Task: estimate the DFT (r2SCAN) result for SrPt2Ge [Pnma].
Answer: resistivity times mean free path along worst axis 31.4 ×10⁻¹⁶ Ω m²

Q: What does DFT (r2SCAN) give for CaNiGaSi [R3m]?
A: The resistivity times mean free path along worst axis is 15.7 ×10⁻¹⁶ Ω m².

Q: What does DFT (r2SCAN) give for monoclinic Ir-Cu-Zn compound IrCuZn [C2/m]?
A: The mean Bader basin volume (Ir) is 17.2 Å³, the mean Bader basin volume (Cu) is 11.2 Å³ and the mean Bader basin volume (Zn) is 10.9 Å³.

Task: estimate the DFT (r2SCAN) result for tetragonal Mg-Hf-Pt compound MgHf2Pt2 [P4/mbm] (remark: metallic, and in good metals electrons carry most of the heat).
Answer: bulk over shear modulus 3.06, longitudinal sound speed 4.03 km/s, transverse sound speed 1.92 km/s, mean sound speed 2.16 km/s, Debye temperature 241 K and minimum lattice thermal conductivity 0.61 W/(m K)